| Crystal | Method | Remark | Upper limit to log₁₀ k at 100 °C (high-pressure limit, k in cm³ molecule⁻¹ s⁻¹) | Upper limit to log₁₀ k at 200 °C (high-pressure limit, k in cm³ molecule⁻¹ s⁻¹) | Upper limit to log₁₀ k at 300 °C (high-pressure limit, k in cm³ molecule⁻¹ s⁻¹) | Upper limit to log₁₀ k at 400 °C (high-pressure limit, k in cm³ molecule⁻¹ s⁻¹) |
|---|---|---|---|---|---|---|
| ligand exchange between RhCl(PF₃)₂ and SiH₃N(CH₃)₂ to give Rh(N(CH₃)₂)(PF₃)₂ and SiH₃Cl in the gas phase | collision-limit rate theory on PW6B95-D3(BJ)//ωB97X-D3(BJ) | not checked against measurements; no saddle was found, and the real rate may be far lower | -14.0 | -13.3 | -12.8 | -12.4 |
| gas-phase ligand exchange ScCp2Cl + AlH3 → ScHCp2 + AlH2Cl | collision-limit rate theory on PBE0-D3(BJ)//ωB97X-D3(BJ) | not checked against measurements; no saddle was found, and the real rate may be far lower; the pair may be trapped as a complex | -16.4 | -14.7 | -13.6 | -12.9 |
| the gas-phase ligand exchange ScCl3 + AlH(CH3)2 → ScHCl2 + Al(CH3)2Cl | collision-limit rate theory on PBE0-D3(BJ)//ωB97X-D3(BJ) | not checked against measurements; no saddle was found, and the real rate may be far lower; the pair may be trapped as a complex | -15.8 | -14.2 | -13.2 | -12.5 |
| metathesis reaction NbBr₅ + BH₃ → NbHBr₄ + BH₂Br in the gas phase | collision-limit rate theory on ωB97M-V//ωB97X-D3(BJ) | not checked against measurements; no saddle was found, and the real rate may be far lower | -9.2 | -9.2 | -9.1 | -9.1 |